La2PdCu3As4 (C222) by DFT-PBEsol => density of states within about 0.4 eV of the Fermi level 0.307 states/eV per atom
Hf2Zr4CN5 (Pmmm) by DFT-r2SCAN => lattice constant a 3.247 Å, lattice constant b 4.576 Å, lattice constant c 9.755 Å
MnFe2PdNi2, (110) thin film, roughly 7 Å in thickness, outermost Mn sites occupied by Co by DFT-HSE06 => theoretical band gap 0.00 eV
gamma TiAl, In_Ti defect, 1 of 16 replaced by DFT-PBEsol => substitution energy 1.01 eV